DFT results

K3VMo3O13·2H2O [C2/m] | DFT-r2SCAN | elastic constant (C46) 1.6 GPa
Ca2IrPdN [P4/mmm] | DFT-r2SCAN (remark: metallic, and in good metals electrons carry most of the heat) | bulk over shear modulus 2.30 | longitudinal sound speed 4.58 km/s | transverse sound speed 2.41 km/s | mean sound speed 2.69 km/s | Debye temperature 302 K | minimum lattice thermal conductivity 0.74 W/(m K)